Simulation summary

short-circuited W(110)/Pca2_1-HfO₂(001)/W(110) heterostructure, 8 cation planes thick, bcc W strained to fit the film, abrupt single-domain model, polarization counted from cubic fluorite, with 1 O added for each outermost cation at its top interface, polarized away from the top interface | PBEsol on r2SCAN+rVV10 geometries (remark: not checked against measurements) | through-thickness electric field in the film (positive along P, negative against it): 1.2 MV/cm